{"formula": "the gas-phase reaction Hf(NMe2)3(OEt) → Hf(NMe2)3(OH) + C2H4", "xc": "PBE0-D3(BJ)", "remark": "not checked against measurements", "ΔH‡ (298 K), one step [kJ mol⁻¹]": 273.0, "entropy of activation at 298 K and 1 bar (one step) [J/(mol K)]": -7}
{"formula": "gas-phase reaction Ru(C2H5)Cp(CO)2 + cyclo[OSiH2OSiH2] → Ru(OSiH2OSiH2CH2CH3)Cp(CO)2", "case": "second reactant: a molecular model of a siloxane ring of two Si; surface modeled: silica", "xc": "PBE0-D3(BJ)//ωB97X-D3(BJ)", "remark": "not checked against measurements; part of the path wasn't followed, so the barrier may be higher", "enthalpy of the singlet transition state relative to the separated reactants at 298 K [kJ mol⁻¹]": 180.2}
{"formula": "gas-phase reaction TiCl3(StBu) → TiCl3(SH) + Me2C=CH2", "xc": "r2SCAN-D4//ωB97M-V", "remark": "not checked against measurements; a lower saddle may have been missed", "ΔH‡ (298 K), one step [kJ mol⁻¹]": 132.8}
{"formula": "gas-phase reaction SnH3(OtBu) → SnH2 + tBuOH", "xc": "r2SCAN-D4//PBE0-D3(BJ)", "remark": "not checked against measurements", "ΔH‡ (298 K), one step [kJ mol⁻¹]": 173.7}
{"formula": "gas-phase reaction CH3C(O)OH + cyclo[OSiH2OSiH2OSiH2] → CH3C(O)OSiH2OSiH2OSiH2OH", "case": "second reactant: a molecular model of a siloxane ring of three Si; surface modeled: silica", "xc": "PBE0-D3(BJ)//ωB97X-D3(BJ)", "remark": "not checked against measurements", "enthalpy of the singlet transition state relative to the separated reactants at 298 K [kJ mol⁻¹]": 44.4}
{"formula": "the gas-phase reaction Cd(OEt)2 → Cd(OH)(OEt) + C2H4", "xc": "r2SCAN-D4//PBE0-D3(BJ)", "remark": "not checked against measurements", "ΔH‡ (298 K), one step [kJ mol⁻¹]": 219.8}
{"formula": "gas-phase reaction Ru(EtCp)2 + Si(NH2)4 → Ru(NHSi(NH2)3)(EtCp) + EtCpH", "case": "second reactant: a molecular model of an amino group; surface modeled: silicon nitride; EtCpH: 1-ethylcyclopentadiene", "xc": "ωB97M-V//ωB97X-D3(BJ)", "remark": "not checked against measurements; the saddle lies below the separated products; another of the model's groups binds in the highest saddle, which may lie too low", "enthalpy of the singlet transition state relative to the separated reactants at 298 K [kJ mol⁻¹]": 195.0}
{"formula": "the gas-phase reaction CoBr2 + SiH4 → CoHBr + SiH3Br", "xc": "PBE0-D3(BJ)", "remark": "not checked against measurements; the saddle lies below the separated products; oxidative addition wasn't searched", "one-step barrier height in enthalpy at 298 K with respect to the free reactants [kJ mol⁻¹]": 67.2, "activation entropy at 298 K and 1 bar for a single step, relative to separated reactants [J/(mol K)]": -116}